Compound; Case; Theory; Remark; C_Q(⁶⁷Zn) [MHz]
amorphous InGaZnO4 with a low mass density of 4.75 g cm⁻³; "Zn atom (bonded to 3 O; 3.97 Å from the defect) at an O vacancy holding one H (charge +1; as H on metal; the missing O was bonded to 2 Ga and 1 Zn; nearest metals Zn at 2.0 Å, Ga at 2.5 Å, Ga at 3.3 Å, In at 3.6 Å and In at 3.7 Å)"; LAK on r²SCAN geometries; "such values missed their lab check; a learned potential made the glass; includes a lasting rearrangement of the glass"; 50.3